ordered Hf₀.₅Zr₀.₅O₂ [Pc, monoclinic], pair made of interstitial hydrogen and carbon on the oxygen site, on the O site with 2 Hf + 2 Zr neighbours at a mean 2.19 Å, net spin 1 μB at charge 0 and 0 μB at charge -1, in a metastable form at charge 0 | HSE06 hybrid DFT (remark: one charge is never the lowest (negative U); such energies were too low in their lab check) | vertical transition energy for radiative electron capture, initial charge state 0: 2.05 eV | E_abs for electron photoemission to the conduction band from q = -1 (vertical): 4.18 eV
rutile germanium oxide, zinc on the germanium site, net spin 1 μB at charge -1 and 0 μB at charge -2 | HSE06 hybrid DFT (remark: such energies were too low in their lab check) | vertical transition energy for radiative electron capture, initial charge state -1: 2.04 eV | E_abs for electron photoemission to the conduction band from q = -2 (vertical): 3.47 eV | vertical transition energy for radiative hole capture, initial charge state -2: 0.30 eV | vertical optical ionization energy, hole to the valence band, initial charge state -1: 1.73 eV